Calculated properties

Task: estimate the DFT-LDA result for Pb2TiBiO6 (lead titanium bismuth oxide) [Fm-3m].
Answer: formation energy from the elements -1.89 eV/atom